orthorhombic CrIn$_{2}$TeO$_{8}$ (space group Cmmm, orthorhombic), F$_{\mathrm{O}}$ defect (next to 1 Cr), 1 in 16 by r²SCANh (remark: doubtful) -> computed largest gap near E$_{F}$ 1.378 eV
rhombohedral CrIn$_{2}$ScS$_{6}$ (space group R3, rhombohedral), Sc$_{\mathrm{In}}$[0] defect (site 1 of 2), 40-atom cell by MS-PBEl -> computed largest gap near E$_{F}$ 1.808 eV, computed energy separation between the highest filled and lowest empty states 1.808 eV
monoclinic GaAl$_{2}$InBP$_{5}$ (space group Cm, monoclinic) by PBEsol -> formation enthalpy -0.23 eV atom⁻¹
tetragonal Ni$_{5}$CoMn$_{2}$ (space group P4/mmm, tetragonal) by r2SCAN -> cell length a 3.587 Å, c 7.022 Å
monoclinic CuNi$_{8}$Co$_{4}$ (space group C2/m, monoclinic) by PET-OMat-S (machine-learned potential) -> compression modulus 188 GPa
orthorhombic AuAsTe (space group Pca2$_{1}$, orthorhombic), two-dimensional crystal, 2 layers by r²SCAN+D3(BJ) -> computed bandgap 0.64 eV
tetragonal ZnLiFrPo$_{2}$ (space group I-4m2, tetragonal), (100)-oriented surface, 4.6 Å film by PBEsol -> computed bandgap 1.23 eV
tetragonal PtCo$_{2}$Fe (space group P4mm, tetragonal), C$_{\mathrm{i}}$[0] defect, 32-atom cell by PBEsol -> largest host-atom relaxation distance 0.168 Å
monoclinic Te$_{4}$Bi$_{3}$AsCl$_{4}$ (space group Cm, monoclinic) by rev-vdW-DF2 -> electron effective mass m* 0.27 m_0
hexagonal ScRbTe$_{2}$ (space group P6$_{3}$/mmc, hexagonal), (11-20)-oriented surface, 6.4 Å film by r²SCAN+D3(BJ) -> surface energy per unit area 0.54 J m⁻²
Ca2MgRh3 (space group P63/mmc), (10-10) surface, 14.2 Å film by r²SCAN+rVV10 -> work function Φ 3.04 eV
rhombohedral CdMg$_{4}$Te$_{5}$ (space group R3m, rhombohedral), (11-20)-oriented surface, 4.6 Å film by r2SCAN -> electron affinity 2.92 eV